Simulation summary

crystal; space group; system; functional; energy relative to the unstrained cell [meV/atom]; mean in-plane stress, positive in tension [GPa]
TiGeO4; I-4m2, #119; +1% biaxial strain in the (001) plane; rigid-ion Morse (force field); 2.251; 3.316